First-principles data

[r2SCAN on r2SCAN+rVV10 geometries] hydroxylated monoclinic HfO2(-111), with 2.3 terminal OH and 2.3 bridging OH per nm², reacted SiBr4 (split into Br3Si (on Hf and O) and Br (on Hf)), coverage 0.76 per nm² (remark: other products may be lower): adsorbate-induced vacuum level shift relative to the adsorbate-free surface = 0.76 eV
[r2SCAN on r2SCAN+rVV10 geometries] α-quartz SiO2(10-10) with 7.6 vicinal silanols per nm², intact adsorbed GaMe3, coverage 0.76 per nm²: adsorbate-induced vacuum level shift relative to the adsorbate-free surface = 0.01 eV
[r2SCAN on r2SCAN+rVV10 geometries] fluorinated (110)-oriented rutile TiO2 with surface F densities of 5.2 nm⁻² (terminal) and 5.2 nm⁻² (bridging), intact adsorbed MeOH, adsorbed at a surface density of 0.87 × 10¹⁴ per cm² (remark: one of several forms of this termination; the surface is metastable, as it has a lower form): adsorbate-induced vacuum level shift relative to the adsorbate-free surface = -0.86 eV